At the transition-state theory on rev-vdW-DF2//r²SCAN+rVV10 level, the reaction Ge2H6(g) → GeH3* + GeH3* (dissociative adsorption) at two neighbouring rebonded atoms at a step's foot (bare Si and bare Si) on otherwise H-terminated Si(001)-(2×1) with rebonded SB steps (4.73 nm² supercell) (remark: r2SCAN+rVV10 missed its lab check on barriers) shows a log10 of the reaction rate per free site in s⁻¹ from the gas at 1 Torr and 400 °C of 3.1, a log10 of the reaction rate per free site in s⁻¹ from the gas at 1 Torr and 600 °C of 2.8, a log10 of the reaction rate per free site in s⁻¹ from the gas at 1 Torr and 800 °C of 2.6, a log10 of the reaction rate per free site in s⁻¹ from the gas at 1 Torr and 1000 °C of 2.6, a log k (base 10, s⁻¹) referenced to the adsorbed state, T = 400 °C of 9.5 and a log k (base 10, s⁻¹) referenced to the adsorbed state, T = 600 °C of 10.2.
According to r²SCAN, an In atom (with a share of the trapped electrons; neighbours O at 2.08, 2.28, 2.32 and 2.46 Å; nearest metal Zn at 2.61 Å; 3.8 Å from the defect) at interstitial H (charge -1; as a hydroxyl; nearest metals Zn at 2.4 Å, In at 2.7 Å, In at 2.8 Å, Ga at 2.9 Å and In at 3.1 Å) in amorphous In-Ga-Zn oxide (In:Ga:Zn = 2:2:1) (remark: a learned potential made the glass; metals trap two of the electrons, and in HSE06 such forms are almost never as stable as charge +1) has a change in s-orbital occupation in the atomic sphere relative to the same atom in the defect-free structure of 0.20.
According to scalar-relativistic MP2, an isolated pair of neutral Sr and Ba atoms (lowest electronic state found, relative to the separate atoms) (remark: not checked against measurements) has an interatomic potential at 0.8 Å of 630.3 eV, an interatomic potential at 0.9 Å of 410.2 eV, an interatomic potential at 1 Å of 279.8 eV, an interatomic potential at 1.1 Å of 195.5 eV, an interatomic potential at 1.2 Å of 137.5 eV and an interatomic potential at 1.3 Å of 98.71 eV.
At the BEEF-vdW on rev-vdW-DF2 geometries level, an ordered monolayer of the thiol C11H24S (R-SH → RS* + ½ H2, R = undecyl) on bare Pt(111) (3.75 molecules per nm², 1 per cell) (remark: this kind of calculation missed its lab check; such changes were mostly too negative) shows a work function change upon coating of -1.91 eV.
At the ωB97M-V//ωB97X-D3(BJ) level, the gas-phase dissociation LaCl2(NHMe)⁺ → LaCl2⁺ + NHMe (remark: not checked against measurements) shows an E_diss at 0 K of 1.86 eV.
According to r²SCAN, the asymmetric 38.8° grain boundary (-8 -11 10)/(16 -5 -2) (Σ95) in fcc Cu has an area-normalized excess volume of 0.25 Å and a shortest copper-copper distance of 2.27 Å.
At the HSE06 on r²SCAN geometries level, an O atom (bonded to 3 Ga at 1.86 to 1.89 Å) (the highest in coupling of 3 such) in non-crystalline Ga₂O₃ (quenched, defect-free, sample ID 1) (remark: such values missed their lab check; a learned potential made the glass) shows a ¹⁷O quadrupole coupling C_Q (eQV_zz/h) of 6.98 MHz.
At the DD-r²SCAN level, F on O's site in HfO2 (space group Pca21) (on the O site with 3 Hf neighbours at a mean 2.10 Å, net spin 0 μB at charge +1 and 1 μB at charge 0) (remark: one charge is never the lowest (negative U); such values missed their lab check) shows a vertical photoionisation energy for electron release from charge state 0 of 2.13 eV and a photon energy of vertical emission on hole capture at charge 0, if radiative of 4.74 eV.
At the HISS + transition-state theory with r²SCAN prefactors level, H interstitial in amorphous InGaZnO₄ (cooling rate 270 K/ps) (168-atom supercell, sample 6) (remark: a learned potential made the glass; the activation energy is too high, to judge by measurements) shows a common logarithm of the defect's effective diffusion coefficient in cm² s⁻¹, 300 °C, EF = EC, trapping at charge -1 included of -14.3.
At the ωB97M-V//ωB97X-D3(BJ) level, the electron-induced heterolytic cleavage GeHI → GeH⁺ + I⁻ in the gas phase (remark: not checked against measurements) shows a 0 K thermochemical limit for the reaction of 7.46 eV.
According to r²SCAN, the Al_Mo–Al_Mo defect pair in Mo (space group Im3̄m) (cell with 108 lattice sites, actual separation 4.46 Å, nominal site separation 4.46 Å, 2 mutual host neighbours) has a change in total relaxation volume on association of the two defects of 0.0 Å^3, a maximum host-atom displacement of 0.06 Å, a q_Bader(Al) of 1.04 e, a nearest Al–Mo separation of 2.76 Å and an off-center displacement of Al of 0.00 Å.
At the r²SCAN + T-matrix and Boltzmann transport level, interstitial F in diamond-cubic Ge (space group Fd-3m) (charge -1, no free-carrier scattering, 1e20 defects/cm³, 300 K, relaxation-time approximation) (remark: this method missed its lab check on dopants that give free carriers) shows a phonon frequency at 50% thermal conductivity accumulation of 1.3 THz and a phonon mean free path at 50% cumulative thermal conductivity of 550 nm.
At the B3LYP-D4/C-PCM level, the first intermediate in the aqueous cleavage of the Si-N bond of Si(NH2)3-NHSi(OH)3 (a cluster model of silicon nitride) by acid hydrolysis with H3O⁺ (3 further explicit waters, etchant at 1 mol/L, associative path; at this point: adduct) shows a distance between the central Si and the leaving N of 1.738 Å, a silicon–oxygen distance in the new bond of 1.954 Å and an angle between the newly formed bond and the leaving-group bond of 87 °.
According to r²SCAN + harmonic transition-state theory, threefold-coordinated Si atom bonded to two Si and one O, close to the HfO₂/Si(001) interface (0.4 Å into the Si from interface 1, the upper (001) face of Si against HfO2, total charge 0, reaction: Si• + H2 → Si-H + H) (remark: one path at one site in one model; the released atom ends up bonded, not free; only H's modes are counted, with one too many at the saddle; no tunnelling; the same calculation in HSE06 missed its lab check) has a hydrogen/deuterium rate ratio of the forward reaction at 125 °C of 2.9 and a hydrogen/deuterium rate ratio of the forward reaction at 400 °C of 1.8.
At the r²SCAN + T-matrix and Boltzmann transport level, hydrogen at the nitrogen position (H_N) in AlN (spin-1/2 defects of charge -1 at 1×10²⁰ cm⁻³, off-site H in a vacancy-interstitial-type geometry, free-carrier scattering omitted) (remark: this method missed its lab check on dopants that give free carriers; the defect's scattering is probably a little low; leaves out scattering by the defect's spin or reorientation; the change in the bonds probably reaches beyond the atoms calculated) shows a mean phonon relaxation rate due to defect scattering at 2 THz of 11 ns⁻¹, a mean phonon relaxation rate due to defect scattering at 3 THz of 280 ns⁻¹, a mean phonon relaxation rate due to defect scattering at 4 THz of 110 ns⁻¹, a mean phonon relaxation rate due to defect scattering at 6 THz of 160 ns⁻¹, a mean phonon relaxation rate due to defect scattering at 8 THz of 120 ns⁻¹ and a mean phonon relaxation rate due to defect scattering at 12 THz of 170 ns⁻¹.
According to CCSD(T)//ωB97X-D3(BJ), the gas-phase dissociative electron attachment e⁻ + TiCpCl2 → TiCl2 + Cp⁻ (remark: not checked against measurements) has a 0 K thermochemical limit for the reaction of 2.48 eV.